We ran DFT-PBE on Sc7InN8 (R-3m) (remark: doubtful: the gap is so narrow that the bands may be inverted) and found that its mh* (harmonic average over directions) is 0.388 mₑ.
When K2CuSb (Cmcm) is calculated with PBE+U, the mh* (harmonic average over directions) is 1.392 mₑ.
We ran DFT (LDA) on α-TiNBr (Pmmn) (+1.5% biaxial strain in the (001) plane, other dimensions held) and found that its mh* (harmonic average over directions) is 0.205 mₑ, its energy difference ΔE with respect to the unstrained lattice is 6.300 meV per atom and its average in-plane stress (tensile positive) is 3.854 GPa.
When CdSnZnO3 (P4mm) is calculated with DFT (r2SCAN), the mh* (harmonic average over directions) is 0.844 mₑ.
We ran DFT-PBEsol on InGaN2 (P3m1) (+2.4% (0001) biaxial strain) (remark: doubtful: the gap is so narrow that the bands may be inverted) and found that its mh* (harmonic average over directions) is 0.118 mₑ.
When Pb2SnTiO6 (Pmm2) (+4.5% shear strain between [100] and [001]) is calculated with DFT-PBEsol (remark: doubtful), the mh* (harmonic average over directions) is 0.586 mₑ.
We ran DFT-PBEsol on Pb2HgCl6 (I4/mmm) and found that its mh* (harmonic average over directions) is 0.535 mₑ.
We ran DFT-PBEsol on Rb2ScAgCl6 (P4/mmm) and found that its mh* (harmonic average over directions) is 0.803 mₑ.
When cesium lead iodide (Pm-3m) is calculated with DFT (LDA), the mh* (harmonic average over directions) is 0.084 mₑ, the arithmetic mean of the Voigt and Reuss shear moduli is 8.35 GPa, the Hill Young's modulus EH is 22.05 GPa, the c11 is 51.10 GPa and the c12 is 5.20 GPa.
We ran DFT (r2SCAN) on YInF6 (P4/mmm) (+1.5% (110) biaxial strain, out-of-plane dimension fixed) (remark: doubtful) and found that its mh* (harmonic average over directions) is 3.661 mₑ.
We ran DFT-PBE on rhombohedral LaGaO3 (R-3c) (+1.5% uniaxial strain along [0001]) (remark: doubtful) and found that its mh* (harmonic average over directions) is 1.618 mₑ.
When SnZnO2 (P4mm) is calculated with r2SCAN+rVV10 (remark: doubtful), the mh* (harmonic average over directions) is 1.084 mₑ.
When Hg4Te2SeS (Cm) is calculated with DFT (r2SCAN), the mh* (harmonic average over directions) is 1.199 mₑ.
We ran r2SCAN+rVV10 on W3MoTe8 (P-6m2) (uniaxial strain ∥ [11-20]: +2.4%) (remark: doubtful) and found that its mh* (harmonic average over directions) is 1.192 mₑ.
When SnSiO4 (Ima2) is calculated with DFT (r2SCAN) (remark: doubtful), the mh* (harmonic average over directions) is 1.774 mₑ.
When a sheet of WMoO6 (uniaxial ε = +0.5% along the shortest lattice translation) is calculated with PBEsol+U, the mh* (harmonic average over directions) is 1.206 mₑ.
We ran GLLB-SC on elpasolite CLYC (Fm-3m) (remark: doubtful) and found that its mh* (harmonic average over directions) is 1.884 mₑ.
When NaAuRe2O8 (I-4) (at 6 GPa) is calculated with DFT (r2SCAN) (remark: doubtful), the mh* (harmonic average over directions) is 4.180 mₑ.
When CuAu-I GaAlAs2 is calculated with PBE+D3(BJ), the mh* (harmonic average over directions) is 0.179 mₑ.
We ran PW91 on Li2ZrWO6 (R3) and found that its mh* (harmonic average over directions) is 2.218 mₑ.
We ran GFN1-xTB (tight binding) on SnSi4Ge5 (I-4) (+1% uniaxial strain along [001], other dimensions held) and found that its mh* (harmonic average over directions) is 0.162 mₑ, its energy difference ΔE with respect to the unstrained lattice is 0.822 meV per atom and its uniaxial stress (tension positive) is 1.100 GPa.
We ran DFT-PBEsol on Sr2BiNbO6 (Pmm2) (remark: doubtful) and found that its mh* (harmonic average over directions) is 1.141 mₑ.
We ran DFT (r2SCAN) on Ba3SrTi2O8 (Amm2) (in the Ba3SrZr2O8 lattice) and found that its mh* (harmonic average over directions) is 2.405 mₑ.
When HfTi3O8 (Cm) (+2.4% biaxial strain in the (001) plane) is calculated with DFT-PBE, the mh* (harmonic average over directions) is 1.402 mₑ.
We ran DFT-PBEsol on InGa4As5 (R3m) (at a pressure of 4 GPa) (remark: doubtful: the gap is so narrow that the bands may be inverted) and found that its mh* (harmonic average over directions) is 0.079 mₑ.
When AlNO4 (P63mc) is calculated with DFT (r2SCAN) (remark: doubtful), the mh* (harmonic average over directions) is 1.758 mₑ.
We ran DFT-PBEsol on scandium aluminate (R3c) (uniaxial strain ∥ [1-100]: +1%) and found that its mh* (harmonic average over directions) is 1.072 mₑ, its energy difference ΔE with respect to the unstrained lattice is 0.848 meV per atom and its uniaxial stress (tension positive) is 2.789 GPa.
We ran TPSS on 4H-silicon carbide and found that its mh* (harmonic average over directions) is 0.631 mₑ. Experimentally, it has a hole mass of 1 m_e (4H, 300 K).
We ran DFT-PBE on cubic perovskite rubidium magnesium fluoride (remark: doubtful) and found that its mh* (harmonic average over directions) is 2.644 mₑ.
We ran vdW-DF-cx on W4S5Te3 (Pm) and found that its mh* (harmonic average over directions) is 0.774 mₑ.
We ran r2SCAN+D3(BJ) on bromine trifluoride (Cmc21) and found that its mh* (harmonic average over directions) is 1.888 mₑ.
When ScLiH2F2 (R3m) is calculated with mBJ (remark: doubtful), the mh* (harmonic average over directions) is 2.748 mₑ.